Task: estimate the DFT (r2SCAN) result for an O atom (bonded to 3 In and 1 Ga; 2.65 Å from the defect) at an O vacancy holding one H (charge -1; as H on metal; the missing O was bonded to 3 In and 1 Zn; nearest metals Ga at 1.7 Å, In at 1.7 Å, In at 2.5 Å, In at 2.9 Å and Zn at 3.2 Å) in amorphous In-Ga-Zn oxide (In:Ga:Zn = 4:1:1) (remark: not checked against measurements; a learned potential made the glass; metals trap two of the electrons, and in HSE06 such forms are almost never as stable as charge +1; without the cell's charged background, about 0.2 eV higher per unit of positive charge; with the core hole its sign may differ).
Answer: initial-state O 1s binding-energy shift (relative to its element's mean in the defect-free film) 0.10 eV and initial-state O 1s binding-energy shift (relative to the same atom without the defect) -0.08 eV